Within r2SCAN, SrY2S3 [#164] is found to have a lattice parameter along the a axis of 4.005 Å, a lattice parameter c of 9.890 Å, a crystal density of 4.372 g/cm3, an average distance from each atom to its closest neighbor of 2.809 Å and a shortest interatomic contact of 2.751 Å.

Within HSE06, sodium tellurate(IV) [#14] is found to have a lattice parameter along the a axis of 4.960 Å, a cell parameter along the b axis of 10.30 Å and a lattice parameter c of 6.885 Å.

Sn substituting for Cr in KCrS2 [R3m] (1 in 7) was studied in r2SCAN, where its lattice parameter along the a axis equals 3.687 Å, its lattice parameter c equals 21.52 Å, its avg. dopant–NN distance (6 neighbors) equals 2.654 Å and its volumetric strain based on volume per atom equals 3.061 %.

Within r2SCAN, a substitutional Ga impurity at the In site (site 2 of 2) in KInBr3 [#147] (substitution level 1/8) is found to have a lattice parameter along the a axis of 8.599 Å, a lattice parameter c of 10.77 Å, an avg. dopant–NN distance (4 neighbors) of 2.470 Å and a volumetric strain based on volume per atom of -0.827 %.

Within r2SCAN, MgLaCdIn [#216] is found to have a lattice parameter along the a axis of 7.477 Å, a crystal density of 6.205 g/cm3, an average distance from each atom to its closest neighbor of 3.238 Å and an average distance from Cd to its 8 nearest neighbors of 3.238 Å.

Within r2SCAN, Sr2Ir3AgGa4 [#115] is found to have a lattice parameter along the a axis of 4.353 Å and a lattice parameter c of 10.30 Å.

Mg3Y3PtCu2 [#189] was studied in r2SCAN, where its lattice parameter along the a axis equals 7.348 Å, its lattice parameter c equals 4.124 Å, its crystal density equals 5.700 g/cm3, its average distance from each atom to its closest neighbor equals 2.843 Å and its average distance from Mg to its 12 nearest neighbors equals 3.100 Å.

Within r2SCAN, a substitutional Cd impurity at the Au site in Y2Rh3Au [#166] (substitution level 1/4) is found to have a lattice parameter along the a axis of 5.425 Å, a lattice parameter c of 12.98 Å, an avg. dopant–NN distance (6 neighbors) of 2.673 Å and a volumetric strain based on volume per atom of 0.732 %.

Cd3HgZn2Te6 [#1] was studied in HSE06, where its lattice parameter along the a axis equals 4.539 Å, its cell parameter along the b axis equals 9.085 Å and its lattice parameter c equals 10.15 Å.

BaCaBiBr [#166] was studied in r2SCAN, where its lattice parameter along the a axis equals 5.304 Å and its lattice parameter c equals 39.27 Å.

Within r2SCAN, Ni2AuSn2Sb2 [#166] is found to have a lattice parameter along the a axis of 4.303 Å, a lattice parameter c of 26.51 Å, a crystal density of 9.318 g/cm3, an average distance from each atom to its closest neighbor of 2.670 Å and a shortest interatomic contact of 2.592 Å.

Ba2PdSn3 [#69] was studied in r2SCAN, where its lattice parameter along the a axis equals 9.530 Å, its cell parameter along the b axis equals 10.12 Å and its lattice parameter c equals 16.52 Å.

Within r2SCAN, a substitutional Sb impurity at the Bi site in La4GeBiTe2 [#10] (substitution level 1/4) is found to have a lattice parameter along the a axis of 7.968 Å, a cell parameter along the b axis of 4.574 Å, a lattice parameter c of 7.965 Å, an avg. dopant–NN distance (6 neighbors) of 3.209 Å and a volumetric strain based on volume per atom of -0.320 %.

A substitutional Ta impurity at the Ti site in TiNb2 [#139] (substitution level 1/9) was studied in r2SCAN, where its lattice parameter along the a axis equals 3.305 Å, its lattice parameter c equals 9.739 Å, its avg. dopant–NN distance (14 neighbors) equals 3.042 Å and its volumetric strain based on volume per atom equals 0.190 %.

S substituting for Te in CuInSiTe4 [I-4] (1 in 20) was studied in HSE06, where its lattice parameter along the a axis equals 6.248 Å, its lattice parameter c equals 11.24 Å, its avg. dopant–NN distance (3 neighbors) equals 2.356 Å and its volumetric strain based on volume per atom equals -1.581 %.

Within r2SCAN, a substitutional Ba impurity at the La site (site 1 of 2) in LaZnSn [#194] (substitution level 1/12) is found to have a lattice parameter along the a axis of 4.591 Å, a lattice parameter c of 17.55 Å, an avg. dopant–NN distance (12 neighbors) of 3.646 Å and a volumetric strain based on volume per atom of 1.489 %.